1. amorphous oxide of In and Zn in the atomic ratio 1:3, Zn atom (bonded to 4 O; 3.72 Å from the defect) at an O vacancy with one H 3.7 Å away (charge -1; as H on metal; the missing O was bonded to 4 Zn; the metals nearest to the vacant site are Zn at 1.3 Å, Zn at 1.7 Å, Zn at 1.7 Å, Zn at 2.8 Å and In at 3.3 Å): r2SCAN (remark: not checked against measurements; a learned potential made the glass; it may ionize in a larger cell; metals trap two of the electrons, and in HSE06 such forms are almost never as stable as charge +1; includes a lasting rearrangement of the glass; without the cell's charged background, about 0.2 eV higher per unit of positive charge; with the core hole its sign may differ) Zn 1s BE shift (initial state only) vs. mean Zn BE of the defect-free film -0.06 eV, ΔE_B(Zn 1s, initial state) with respect to the same site in the defect-free cell -0.05 eV
2. amorphous oxide of Ga and Zn in the atomic ratio 2:1, Zn atom (bonded to 4 O; 3.30 Å from the defect) at interstitial H (charge +1; as a hydroxyl; nearest metals Ga at 2.3 Å, Ga at 2.6 Å, Ga at 2.7 Å, Ga at 3.1 Å and Ga at 3.3 Å): r2SCAN (remark: not checked against measurements; a learned potential made the glass; includes a lasting rearrangement of the glass; without the cell's charged background, about 0.2 eV higher per unit of positive charge; with the core hole its sign may differ) Zn 1s BE shift (initial state only) vs. mean Zn BE of the defect-free film -0.07 eV, ΔE_B(Zn 1s, initial state) with respect to the same site in the defect-free cell 0.18 eV
3. amorphous oxide of Ga and Zn in the atomic ratio 1:5, Zn atom (bonded to 4 O; 3.32 Å from the defect) at interstitial H (charge -1; as H on metal; nearest metals Zn at 1.7 Å, Zn at 1.7 Å, Ga at 2.9 Å, Zn at 3.2 Å and Zn at 3.2 Å): r2SCAN (remark: not checked against measurements; a learned potential made the glass; usually not the lowest form at this charge; without the cell's charged background, about 0.2 eV higher per unit of positive charge; with the core hole its sign may differ) Zn 1s BE shift (initial state only) vs. mean Zn BE of the defect-free film -0.17 eV, ΔE_B(Zn 1s, initial state) with respect to the same site in the defect-free cell -0.26 eV
4. amorphous In-Ga-Zn oxide (In:Ga:Zn = 2:1:3), Zn atom (bonded to 4 O; 3.80 Å from the defect) at an O vacancy holding one H (charge -1; as H on metal; the missing O was bonded to 3 In; nearest metals In at 2.1 Å, In at 2.6 Å, In at 2.6 Å, Ga at 2.6 Å and Ga at 3.1 Å): r2SCAN (remark: not checked against measurements; a learned potential made the glass; the structure isn't a minimum in HSE06; it may ionize in a larger cell; metals trap two of the electrons, and in HSE06 such forms are almost never as stable as charge +1; without the cell's charged background, about 0.2 eV higher per unit of positive charge; with the core hole its sign may differ) Zn 1s BE shift (initial state only) vs. mean Zn BE of the defect-free film -0.03 eV, ΔE_B(Zn 1s, initial state) with respect to the same site in the defect-free cell -0.04 eV
5. amorphous oxide of In and Zn in the atomic ratio 1:5, Zn atom (bonded to 5 O; to 4 O without the defect; 3.71 Å from the defect) at an O vacancy (charge 0; the missing O was bonded to 1 In and 3 Zn; nearest metals In at 2.1 Å, Zn at 2.2 Å, Zn at 2.5 Å, Zn at 2.7 Å and Zn at 3.1 Å): r2SCAN (remark: not checked against measurements; a learned potential made the glass; it may ionize in a larger cell; with the core hole its sign may differ) Zn 1s BE shift (initial state only) vs. mean Zn BE of the defect-free film -0.15 eV, ΔE_B(Zn 1s, initial state) with respect to the same site in the defect-free cell -0.03 eV
6. amorphous oxide of Ga and Zn in the atomic ratio 1:1, Zn atom (bonded to 4 O; 3.15 Å from the defect) at an O vacancy holding one H (charge +1; as H on metal; the missing O was bonded to 2 Ga and 2 Zn; nearest metals Ga at 1.8 Å, Ga at 2.1 Å, Zn at 2.4 Å, Zn at 2.4 Å and Zn at 3.5 Å): r2SCAN (remark: not checked against measurements; a learned potential made the glass; without the cell's charged background, about 0.2 eV higher per unit of positive charge; with the core hole its sign may differ) Zn 1s BE shift (initial state only) vs. mean Zn BE of the defect-free film -0.32 eV, ΔE_B(Zn 1s, initial state) with respect to the same site in the defect-free cell 0.01 eV
7. amorphous 5:1:3 indium-gallium-zinc oxide, Zn atom (bonded to 4 O; 2.54 Å from the defect) at interstitial H (charge -1; as a hydroxyl; nearest metals Zn at 2.5 Å, Zn at 2.8 Å, In at 2.8 Å, In at 2.8 Å and Zn at 2.8 Å): r2SCAN (remark: not checked against measurements; a learned potential made the glass; it may ionize in a larger cell; metals trap two of the electrons, and in HSE06 such forms are almost never as stable as charge +1; includes a lasting rearrangement of the glass; without the cell's charged background, about 0.2 eV higher per unit of positive charge; with the core hole its sign may differ) Zn 1s BE shift (initial state only) vs. mean Zn BE of the defect-free film 0.26 eV, ΔE_B(Zn 1s, initial state) with respect to the same site in the defect-free cell 0.08 eV
8. amorphous oxide of In and Zn in the atomic ratio 5:1, Zn atom (bonded to 4 O; 3.80 Å from the defect) at an O vacancy holding one H (charge +1; as H on metal; the missing O was bonded to 3 In; nearest metals In at 1.9 Å, In at 2.0 Å, In at 2.1 Å, Zn at 3.5 Å and In at 3.5 Å): r2SCAN (remark: not checked against measurements; a learned potential made the glass; without the cell's charged background, about 0.2 eV higher per unit of positive charge; with the core hole its sign may differ) Zn 1s BE shift (initial state only) vs. mean Zn BE of the defect-free film 0.19 eV, ΔE_B(Zn 1s, initial state) with respect to the same site in the defect-free cell -0.11 eV